When tetragonal HfCs2Cl5I (space group I4mm, #107) is calculated with mTASK, the hole mass (harmonic mean over directions) is 1.260 m_e.
When a 2D slab of orthorhombic tin zinc oxide (Sn3ZnO4) (space group Amm2, #38) (1 monolayer) is calculated with LDA, the hole mass (harmonic mean over directions) is 4.754 m_e.
When FrRbK2Br3Cl (space group Pm) is calculated with r2SCAN (remark: doubtful), the hole mass (harmonic mean over directions) is 2.816 m_e.
We ran vdW-DF-C09 on KPb2C2O6F (space group P63/mmc) and found that its hole mass (harmonic mean over directions) is 2.932 m_e.
We ran PBEsol on monoclinic magnesium zinc cadmium telluride (Mg4Zn3CdTe8) (space group C2, #5) and found that its hole mass (harmonic mean over directions) is 0.289 m_e and its energy of mixing from MgZnTe2 and MgCdTe2 in the I-42d structure is 2.697 meV/atom.
We ran r2SCAN on rhombohedral strontium lead vanadium oxide (SrPb2V2O8) (space group R-3m, #166) and found that its hole mass (harmonic mean over directions) is 1.104 m_e.
We ran vdW-DF2 on a 2D slab of monoclinic AsSe2 (space group C2/m, #12) (1 monolayer) and found that its hole mass (harmonic mean over directions) is 0.251 m_e.
We ran PBEsol+D3 on triclinic Bi2I5Br (space group P1, #1) and found that its hole mass (harmonic mean over directions) is 1.044 m_e.
When orthorhombic Mg5S3Te2 (space group Immm, #71) is calculated with PBEsol (remark: doubtful: the gap is so narrow that the bands may be inverted), the hole mass (harmonic mean over directions) is 0.373 m_e.
When orthorhombic NaSnBr3 (sodium tin bromide) (space group Cmc21, #36) is calculated with rVV10, the hole mass (harmonic mean over directions) is 1.118 m_e.
We ran optB88-vdW on rhombohedral strontium gold nitride (Sr2AuN) (space group R3m, #160) and found that its hole mass (harmonic mean over directions) is 2.803 m_e.
When rhombohedral HfSHBr (space group R3m, #160) is calculated with rev-vdW-DF2, the hole mass (harmonic mean over directions) is 0.949 m_e.
We ran PBEsol+D3(BJ) on Rb2CaZn2Se2S2 (space group Cm) (remark: doubtful) and found that its hole mass (harmonic mean over directions) is 0.839 m_e.
When tetragonal SnBe2GeP4 (space group I-4, #82) is calculated with r2SCAN, the hole mass (harmonic mean over directions) is 0.253 m_e.
We ran LDA on a 2D slab of monoclinic Ge4SSe3 (space group P21/m, #11) (2 monolayers) and found that its hole mass (harmonic mean over directions) is 0.405 m_e.
When triclinic Cu4Y3LaS4Te4 (space group P1, #1) is calculated with r2SCAN, the hole mass (harmonic mean over directions) is 0.421 m_e, the shear modulus (Hill average) is 31.02 GPa, the Young's modulus (Hill average) is 80.60 GPa, the energy of mixing from YCuSTe and LaCuSTe in the P21/c structure is 2.527 meV/atom, the Poisson's ratio (Hill average) is 0.299 and the longitudinal speed of sound in a polycrystal is 4.227 km/s.
When Zr3Ni4Bi2Sb2 (space group I-42m) is calculated with GAM, the hole mass (harmonic mean over directions) is 0.584 m_e.
We ran LDA on monoclinic rubidium lithium lead oxide (Rb2Li2PbO4) (space group C2/m, #12) and found that its hole mass (harmonic mean over directions) is 2.042 m_e.
When monoclinic magnesium zinc sulfide (MgZnS2) (space group Cm, #8) is calculated with PBEsol, the hole mass (harmonic mean over directions) is 0.522 m_e.
We ran r2SCAN on tetragonal CdNa2SiS4 (space group I-42m, #121) and found that its hole mass (harmonic mean over directions) is 1.138 m_e.
When rhombohedral CaSr2As2O8 (space group R-3m, #166) is calculated with r2SCAN, the hole mass (harmonic mean over directions) is 2.468 m_e, the shear modulus (Hill average) is 43.87 GPa, the Young's modulus (Hill average) is 114.4 GPa, the elastic constant C11 is 149.4 GPa, the elastic constant C12 is 56.03 GPa and the elastic constant C13 is 63.20 GPa.
When a sheet of Sn4PtS3Se7 (space group Cm) (2 layers) is calculated with rev-vdW-DF2, the hole mass (harmonic mean over directions) is 0.545 m_e.
We ran HSE06 on monoclinic Li6AsPS2Se6 (space group Cm, #8) and found that its hole mass (harmonic mean over directions) is 1.133 m_e and its energy of mixing from Li3PSSe3 and Li3AsSSe3 in the Cm structure is 0.615 meV/atom.
We ran HSE06 on monoclinic LaYO3 (lanthanum yttrium oxide) (space group C2/m, #12) (remark: doubtful) and found that its hole mass (harmonic mean over directions) is 1.883 m_e.